Calculated properties

When p-type conduction in sulvanite-type VCu₃Se₄ is calculated with HSE06+SOC, the Seebeck coefficient at 600 K (doping 1e+18 per cm³) is 646 μV/K, the Seebeck coefficient at 600 K (doping 1e+19 per cm³) is 448 μV/K, the Seebeck coefficient at 600 K (doping 1e+20 per cm³) is 260 μV/K and the Seebeck coefficient at 600 K (doping 1e+21 per cm³) is 106 μV/K.